Calculated properties

compound, space group, case, theory, remark, net magnetic moment μ [μB per atom]
BaSrCrSnO6, F-43m, "biaxial ε∥ = +3%, (001) plane", LAK, -, 0.20
Fe5Ge, P-3m1, -, DFT-PBEsol, -, 1.65
OsS2Br12, C2/m, at 1 GPa, r2SCAN+rVV10, -, 0.13
VPt4SSe9, P3m1, -, r2SCAN+rVV10, -, 0.09
K2RuI6, Fm-3m, -, DFT-PBEsol, doubtful: the smearing may have much effect on the result, 0.22
CoGe2F6, P-1, in the unit cell of CrGe2F6, r2SCAN+rVV10, -, 0.33
Mn14FeAl, Amm2, -, DFT-PBEsol, doubtful, 0.09
FeNiAs, P-62m, -, DFT (LDA), -, 0.44
Fe2Pt7, P-31m, +0.5% uniaxial strain parallel to [0001], MS2, -, 0.97
Zr2FeIr2CoAl2, P-4m2, +1.5% uniaxial strain parallel to [001], DFT-PBEsol, -, 0.09
HfNi7, P-6m2, -, DFT-HSE06, doubtful: the cell isn't fully relaxed, 0.51
KGdTe4, P4/nbm, -, MGGAC, -, 1.17